Calculations on a neutral vacant Rh site (VRh) in Hf3ZrRh2 (P4/mmm) (24-atom cell, from the pure elements) with DFT (r2SCAN) yield a ΔEf of 2.7 eV.